Computed values

| crystal | system | method | electron work function [eV] |
|---|---|---|---|
| orthorhombic palladium monogermanide | (100) facet, 11.7 Å slab | PBE | 4.6 |